First-principles data

Compound	Space group	Theory	Result
Ga3 Si6 Tc5 Zn1	P1, No. 1	HSE06	calculated Eg^dir 0.84 eV
Ra2SrHf3O9	Fmmm	r2SCAN	magnetic moment per atom 0.0 μ_B/atom
ZrAs2	Pnma	r2SCAN	density 6.95 g/cc; ΔE vs. competing phases -71 meV atom⁻¹; atomisation energy per atom 4.77 eV per atom; total DOS at the Fermi energy 0.12 per eV per atom
Ga3 Ir1 S3	Cm, No. 8	r2SCAN+rVV10	average volume per atom 18 Å³ per atom
RbKCl2F2	I4mm	r2SCAN+rVV10	bulk modulus B 26 GPa
H2 Na1 O4 V1	Pc, No. 7	G₀W₀@r2SCAN	calculated minimum direct band gap (G0W0+SOC) 5.76 eV; calculated minimum direct gap minus fundamental gap from G0W0 with spin-orbit coupling 0.06 eV
C3 La3 V1	Cmcm, No. 63	r2SCAN	formation energy per atom -0.2 eV per atom
As1 O3 Sb1	Cc, No. 9	r2SCAN+rVV10	frequency of the softest optical mode at the Brillouin-zone center 53 cm⁻¹; highest zone-centre vibrational frequency including the LO shift 807 cm⁻¹